Computed values

Compound; Space group; Case; Functional; Remark; Result
CNi2PW3; Fd-3m; -; r²SCAN; -; ΔE_f -0.21 eV/atom
Au2Cd9Pd6Pt(313); Cmmm; -; RPBE; -; "DFT (RPBE) adsorption energy for H* -0.13 eV; DFT (RPBE) adsorption energy for S* -0.68 eV; difference in energy of adsorption (H minus S) at the GGA-RPBE level 0.54 eV"
RhRu; P-3m1; -; r²SCAN; -; ΔE_f -0.01 eV/atom
BeN2Ti; P3m1; -; r²SCAN; -; "crystallographic density D_x 3.99 g cm⁻³; cohesion energy 5.94 eV/atom"
La2MgO6Si; R-3; element: O, temperature: 1200, vacancies: 2; PET-MAD corrected by r2SCAN+U, by classical dynamics; -; "log₁₀ of the oxygen self-diffusion coefficient (or its upper limit) from molecular dynamics with a DFT-corrected interatomic potential at 1200 K with 2% of O sites vacant -7.14 cm²/s; log₁₀ of the 1200 K O ionic conductivity σ (O vacancy fraction 2%, may be an upper limit) -1.66 log₁₀ of S/cm; activation energy for O diffusion with 2% O vacancies from MD with a DFT-corrected potential 0.73 eV"
AlV(P2O7)2; P-1; (-111) surface; band alignment in G0W0 (on r2SCAN's bands); about 0.3 eV less on a face of like energy; "E_vac − E_VBM at the G0W0 level 11.63 eV; G0W0 electron affinity of the most stable surface 8.26 eV"
I5SnY(041); C2/m; -; r²SCAN; -; specific surface energy 0.08 J/m2
Sc3ZrAlSi2Te; Cmcm; -; r2SCAN+rVV10; -; bulk modulus B_0 78 GPa
Hf3Ti3C2N3; Cm; (10-1) surface; PBEsol; -; specific surface energy 1.92 J/m2
NbCl5; C2/m; -; r2SCAN+rVV10; -; "shear modulus μ 8 GPa; Young's modulus 20 GPa"
Hf5ZrZn6; Cmmm; -; r²SCAN; -; bulk modulus B_0 124 GPa
B4Cd2Ti3; P-3m1; -; PBEsol; -; bulk modulus B_0 150 GPa
BiNiPr; F-43m; compare: mixture; BEEF-vdW against the same mixture relaxed again; -; ΔE vs. competing-phase mixture (BEEF-vdW) -10 meV atom⁻¹
orthorhombic Ag3Sn; -; -; r2SCAN+rVV10; -; bulk modulus B_0 97 GPa
HfOs4Sc2W; R-3m; -; r²SCAN; -; mean atomic volume 16.1 Å³/atom
IrSn2(110); Fm-3m; -; r²SCAN; -; specific surface energy 0.97 J/m2
Ti2ZnBi; I4/mmm; -; r²SCAN; -; mean atomic volume 21.7 Å³/atom
ordered Hf0.875Zr0.125O2(101); I-4m2; -; r²SCAN; -; specific surface energy 1.36 J/m2
CsF5O16W6; P1; -; HSE06+D3; -; "computed minimum direct band gap 4.09 eV; computed SOC-corrected band gap 3.97 eV; crystallographic density D_x 6.31 g cm⁻³; energy relative to competing phases 69 meV atom⁻¹"
Li29Mg2O(CN2)15(NH2); Cm; -; r²SCAN; -; total magnetic moment per atom 0.00 μB per atom
GdScO3; Pnma; (001) surface; r²SCAN; -; specific surface energy 1.46 J/m2
Hf8Mo3Re10W2Zn; C2/m; -; PBEsol; -; ΔE_f -0.29 eV/atom
wurtzite-derived Zn2SbN3; Cmc21; -; r²SCAN; -; mean atomic volume 12.9 Å³/atom
Br24Li6Sn8Tl(100); P-1; -; r²SCAN; -; specific surface energy 0.08 J/m2
AlInS3; Cmc21; -; r2SCAN+rVV10; -; total magnetic moment per atom 0.00 μB per atom
SiI2; Pnma; interstitial H; the study of a defect (r2SCAN+rVV10, against HSE06's band edges); -; "defect formation energy (DFE) with E_F at the center of the band gap, under defect-favoring growth conditions 2.00 eV; H⁺ interstitial formation energy at the valence band edge 1.22 eV"
CoGeIr; Pnma; -; r²SCAN; -; "shear modulus μ 69 GPa; Young's modulus 187 GPa"
EuBr2; Pa-3; (311) surface; r2SCAN+rVV10; perhaps lowered by a distortion; specific surface energy 0.37 J/m2
hafnium(IV) carbonate (Hf(CO3)2); P21/c; -; r²SCAN; -; "shear modulus μ 19 GPa; Young's modulus 46 GPa"
RhZnAl2; Cmme; (011) surface; r²SCAN; -; E_vac − E_F 4.46 eV
Au2Zr; I4/mmm; -; r²SCAN; -; "crystallographic density D_x 14.31 g cm⁻³; energy relative to competing phases -36 meV atom⁻¹; cohesion energy 4.82 eV/atom; DOS at E_F 0.34 per eV per atom"
S2SeY2(010); Immm; -; r2SCAN+rVV10; -; specific surface energy 0.60 J/m2